First-principles data

When a nanosheet of Bi₃SbS₆ is calculated with r²SCAN (remark: doubtful), the CBM depth below vacuum is 5.19 eV.
We ran HSE06@PBE on a nanosheet of GeSe (germanium selenide) and found that its CBM depth below vacuum is 3.14 eV.
We ran PBE+SOC on a nanosheet of GaSbSTe₂ (remark: doubtful) and found that its CBM depth below vacuum is 5.24 eV.
We ran PBE+D3 on a nanosheet of GaN (gallium nitride) and found that its CBM depth below vacuum is 3.43 eV.
When a nanosheet of AlNbAs₂Br₂ (both in-plane lattice constants changed by -0.8%) is calculated with LDA (remark: doubtful), the CBM depth below vacuum is 5.08 eV.
When a nanosheet of Sb₂S₃ (antimony trisulfide) is calculated with optB88-vdW, the CBM depth below vacuum is 5.56 eV.
When a sheet of BiSbTe3 (-1.5% uniaxial strain in its plane, at right angles to a shortest lattice vector) is calculated with HSE06@PBE, the CBM depth below vacuum is 4.00 eV.
When a nanosheet of In₃Ga₅Se₈ (both in-plane lattice constants changed by -1%) is calculated with LDA (remark: doubtful), the CBM depth below vacuum is 4.03 eV.
When a nanosheet of WSeTe is calculated with PW91 (remark: doubtful), the CBM depth below vacuum is 3.33 eV.
When a nanosheet of SnZrS₂Se₂ (keeping the SnPtS₂Se₂ lattice) is calculated with HSE03, the CBM depth below vacuum is 6.02 eV.
We ran PW91 on a nanosheet of InGaS₂ (remark: doubtful) and found that its CBM depth below vacuum is 4.37 eV.
We ran LDA on a nanosheet of CdNi₂Br₆ (uniaxial ΔL/L0 = -1% along the in-plane direction orthogonal to a shortest lattice vector) and found that its CBM depth below vacuum is 5.41 eV.